Computed values

When technetium at the gallium position in beta-gallium sesquioxide (charge +3, spin 1/2, on the Ga site with 4 O at a mean 1.84 Å, about Cs symmetry, nucleus: Ga with 6 O at 1.90 to 2.23 Å, 3.55 Å from the atom with the most spin, mean of 2 alike) is calculated with PBEsol on HSE06 geometries, the e²qQ/h for ⁶⁹Ga is 21.2 MHz and the Voronoi spin population of the atom is 0.007 electrons. We ran r2SCAN on HSE06 geometries on iron incorporated on the gallium sublattice paired with indium incorporated on the gallium sublattice (Fe_Ga–In_Ga) in GaN (charge 0, spin 5/2, about Cs symmetry, nucleus: Ga with 4 N at 1.94 to 1.95 Å, 3.17 Å from the atom with the most spin, mean of 2 alike) and found that its e²qQ/h for ⁶⁹Ga is -2.24 MHz and its Voronoi spin population of the atom is 0.010 electrons.